Simulation summary

| crystal | symmetry | system | experiment | theory | remark | result |
|---|---|---|---|---|---|---|
| Li₂MgZnH₆ | R3 | - | - | optB88-vdW | - | hole effective mass (harmonic mean over directions) 1.989 m_0 |
| BaMgPH | P6₃mc | - | - | DFT-PBEsol | without LO-TO splitting | highest phonon wavenumber at q = 0 (without LO–TO splitting) 1137 cm⁻¹ |
| Sr2Zn2BiSbF2 | P4mm | - | - | hybrid DFT (HSE06) | - | V/N 22.6 Å³ per atom |
| CsScCdBr₆ | P312 | using the CsScCdCl₆ cell parameters | - | evGW0@r²SCAN | - | calculated minimum direct band gap 6.333 eV |
| monoclinic Ga₂O₃ | - | +1.5% equibiaxial strain in (010) | unstrained Ga2O3 (β, C2/m): static permittivity = 10.2 (297 K, at 5 to 500 kHz) | DFT-PBEsol | - | static relative permittivity 12.1 |
| TiAu₅ | Cmmm | - | - | EAM (force field) | - | frequency of the lowest Γ-point optical mode (negative values denote imaginary frequencies) 65.74 cm⁻¹ |
| MgPt₅P | P4/mmm | - | - | DFT (r2SCAN) | - | N(E) within ~0.2 eV of E_F 0.403 states/eV per atom |
| AgCuAl2S2Te2 | C2 | - | - | optPBE-vdW | - | hole effective mass (harmonic mean over directions) 0.769 m_0 |
| MgCd₂BiClI₂ | Pm | - | - | DFT (r2SCAN) | - | mean Bi-site bond distance (CN = 4) 2.787 angstrom |
| scheelite-type CaMoO4 | I41/a | - | - | DFT (r2SCAN) | - | max. Γ phonon freq. (computed cell) 894.8 cm⁻¹ |
| CaBeSe₂ | Cm | - | - | DFT-PBEsol | - | VRH shear modulus G 16.68 GPa; polycrystalline Young's modulus (Hill) 44.65 GPa; ν (Hill average) 0.339; longitudinal sound speed in the polycrystalline material 4.231 km/s; isotropic aggregate V_S 2.091 km/s |
| TiNbMoZn | P4mm | uniaxial strain ∥ [001]: -2% | - | WC | - | N(E) within ~0.2 eV of E_F 0.823 states/eV per atom; average Fermi velocity 2.896 10⁵ m/s |